Computed values

r2SCAN+rVV10 gives a surface Ga atom (bonded to 3 N, and to Cl of the adsorbate; level with the adsorbate-free surface's top heavy atom) beside intact adsorbed AlMe2Cl on clean GaN(10-10) (at a coverage of 1.01/nm²) (remark: at best metastable, as a reacted form is lower) a d(Ga–N) of 1.92 angstrom and a gallium–chlorine bond distance to the adsorbate of 2.31 angstrom.